DFT results

| Compound | Symmetry | Case | Functional | Remark | Isotropic ⁹¹Zr hyperfine coupling a [MHz] |
|---|---|---|---|---|---|
| HfZrO4 | Pc | Ag on Hf's site, polar orthorhombic phase, Hf and Zr in alternate (001) planes, charge -2, spin 1/2, about C1 symmetry, nucleus: Zr with 7 O at 2.05 to 2.24 Å, 3.44 Å from the atom with the most spin | r2SCAN on HSE06 geometries | hardly checked against measurements for such a metal; the isotropic part is numerically unsure by about 3 MHz; the isotropic part lacks core polarization; in a test radical the isotropic part was over 25% off the all-electron value | 2.99 |
| monoclinic ZrO2 | - | germanium–silicon complex (GeZr–SiZr), charge -1, spin 1/2, about C1 symmetry, nucleus: Zr with 7 O at 2.05 to 2.27 Å, 3.64 Å from the atom with the most spin | r2SCAN on HSE06 geometries | this charge is never the stable one; the isotropic part is numerically unsure by about 3 MHz; the isotropic part lacks core polarization; in a test radical the isotropic part was over 25% off the all-electron value | -4.53 |